[the study of adsorption in HSE06 (starting from r²SCAN's structures)] BiVO4 (Pbcn), (010) surface: OH adsorption energy (HSE06) = 2.61 eV
[the study of adsorption in HSE06 (starting from r²SCAN's structures)] ZnV2O6 (Pbcn), (100) surface, slab: large: OH adsorption energy (HSE06) = 1.45 eV
[the study of adsorption in HSE06 (starting from r²SCAN's structures)] monoclinic AgGaV2O7 (010) surface (P21/c, monoclinic), slab: large: OH adsorption energy (HSE06) = 1.96 eV
[the study of adsorption in HSE06 (starting from r²SCAN's structures)] delafossite CuFeO2 (R-3m), (01-12) surface: OH adsorption energy (HSE06) = 1.14 eV
[the study of adsorption in HSE06 (starting from r²SCAN's structures)] orthorhombic MgNi5P2 (110) surface (Immm, orthorhombic): OH adsorption energy (HSE06) = -1.03 eV, HSE06 ΔE_ads(Cl) = -1.79 eV, atomic chlorine adsorption energy minus OH adsorption energy with the HSE06 hybrid functional = -0.76 eV
[the study of adsorption in HSE06 (starting from r²SCAN's structures)] M'-type yttrium tantalate (010) surface, slab: large: OH adsorption energy (HSE06) = 2.17 eV